CuMg2GaSe4 (I-42m) | r2SCAN | bulk modulus B: 58 GPa
Tb<sub>2</sub>CuAl(1 0 2) slab (No. 123) | r2SCAN | work function φ: 3.41 eV
YCoAl<sub>2</sub> (No. 63) | r2SCAN+rVV10 | magnetic moment: 0.00 μ_B/atom
SrCu<sub>9</sub>Zn<sub>2</sub> (No. 141) | r2SCAN | magnetic moment: 0.00 μ_B/atom
Ca<sub>3</sub>Pd<sub>3</sub>Hg (No. 63) | r2SCAN | magnetic moment: 0.00 μ_B/atom
T2-MgAl<sub>2</sub>C<sub>2</sub>, N<sub>C</sub> | the study of a defect (r2SCAN, against HSE06's band edges) | defect formation energy (DFE) with E<sub>F</sub> at the center of the band gap, under defect-favoring growth conditions: 0.85 eV
Th<sub>3</sub>Sn<sub>2</sub>N<sub>2</sub>(1 1 1) slab (No. 12) | r2SCAN+rVV10 | work function φ: 3.62 eV
BiSbS<sub>3</sub> (No. 62) | DD-RSH-CAM with spin-orbit coupling | calculated difference between the lowest direct and fundamental band gaps (E<sub>dir</sub> − E<sub>g</sub>) in DD-RSH-CAM: 0.04 eV
Gd2Al3 (Fdd2), (331) surface | r2SCAN | ΔE<sub>ads</sub> of undissociated H<sub>2</sub>O at the r²SCAN level: -0.94 eV
CaBi<sub>2</sub>Te<sub>4</sub> (No. 166) | G₀W₀@r2SCAN (with r2SCAN's spin-orbit coupling added) | calculated direct QP gap (G₀W₀+SOC): 0.59 eV | calculated direct QP gap minus fundamental QP gap (G_0W_0, SOC included): 0.00 eV
V<sub>3</sub>AsTe<sub>3</sub> (No. 176), without spin polarization | r2SCAN | mean atomic volume: 21.9 Å³/atom
Tb<sub>5</sub>Zn<sub>4</sub>In(1 0 5) slab (No. 123) | r2SCAN | work function φ: 3.60 eV
fcc Ca (Fm-3m) | revTPSS | calculated density: 1.59 g/cc | electronic DOS g(E<sub>F</sub>): 1.38 per eV per atom; vs experiment: density = 1.55 g/cm³ (α, 300 K)
Sn<sub>2</sub>SeBr<sub>2</sub> (No. 166) | optB86b-vdW | calculated density: 5.08 g/cc | energy relative to competing phases: 32 meV per atom
Ti<sub>2</sub>CuSi<sub>2</sub> (No. 128) | r2SCAN | calculated density: 5.05 g/cc | cohesive energy: 5.10 eV atom⁻¹ | electronic DOS g(E<sub>F</sub>): 0.494 per eV per atom
Lu<sub>3</sub>AlO<sub>6</sub> (No. 148) | r2SCAN | calculated density: 8.64 g/cc | energy relative to competing phases: 37 meV per atom | cohesive energy: 7.02 eV atom⁻¹